{"compound": "a-InGaZnO4 cooled at a rate of 3 × 10¹² K/s", "system": "In atom (bonded to 5 O; 3.41 Å from the defect) at an O vacancy (charge +2; the missing O was bonded to 1 In and 2 Ga; nearest metals Ga at 2.4 Å, Zn at 2.7 Å, Ga at 2.7 Å, In at 2.8 Å and Zn at 2.8 Å)", "method": "LAK on r²SCAN geometries", "remark": "such values missed their lab check, which had only other elements; a learned potential made the glass", "¹¹⁵In C_Q [MHz]": 107}